Li2ZnSi2O6 [No. 3]; DFT (PBE); electron effective mass: 0.53 m_0
GaScAl2N4 [Pm]; HSE06 hybrid DFT; theoretical energy band gap: 4.2 eV